| compound | case | functional | remark | result |
|---|---|---|---|---|
| a-In-Ga-O (cation ratio In:Ga = 1:2) | In atom (neighbours O at 2.11, 2.14, 2.20, 2.24 and 2.32 Å; H at 1.87 Å; nearest metal Ga at 3.02 Å; 1.87 Å from the defect) at an O vacancy with one H 2.5 Å away (charge 0; as H on metal; the missing O was bonded to 1 In and 3 Ga; the metals nearest to the vacant site are Ga at 1.8 Å, Ga at 2.0 Å, Ga at 2.3 Å, In at 2.6 Å and Ga at 3.2 Å) | r2SCAN meta-GGA | a learned potential made the glass; this form is never the stable one in HSE06 | s-channel spin population in the atom's projector augmented-wave sphere -0.002 electrons; atomic p spin population (PAW sphere) 0.000 electrons; atomic d spin population ρd within the PAW radius 0.002 electrons |
| (V_As + F) near the interface of cation-terminated In0.5Ga0.5As(001) with overlying Al2O3 | In0.5Ga0.5As side, 7.9 Å from interface 1, i.e. the upper (001) face of In0.5Ga0.5As with cation termination meeting Al2O3 | HSE06 hybrid DFT | one site in one model | integrated spin density in charge state +2 0.00 μB; shortest bond distance from the F atom, to a neighbouring In, charge state +2 2.206 Å; intrinsic atomic orbital charge, F atom, q = +2 -0.55 e |